Simulation summary

We ran LDA on monoclinic Y3In3Ga2N8 (yttrium indium gallium nitride) in Cm, no. 8 and found that its average distance from Ga to its 6 nearest neighbors is 2.227 angstrom.
When monoclinic GaAlFeMnF10 in Cm, no. 8 is calculated with PBE, the average distance from Ga to its 6 nearest neighbors is 1.900 angstrom and the average distance from Al to its 6 nearest neighbors is 1.834 angstrom.
When ScGaN2 in C2/m is calculated with PBE, the average distance from Ga to its 6 nearest neighbors is 2.188 angstrom.
We ran PBEsol on triclinic GaAlSc6Y2N10 in P1, no. 1 and found that its average distance from Ga to its 6 nearest neighbors is 2.246 angstrom.
When monoclinic ScGa2Al3N6 (scandium gallium aluminum nitride) in C2/m, no. 12 is calculated with PBE, the average distance from Ga to its 6 nearest neighbors is 2.144 angstrom.
We ran PBE on orthorhombic InScGaYN4 in Pmm2, no. 25 and found that its average distance from Ga to its 6 nearest neighbors is 2.246 angstrom.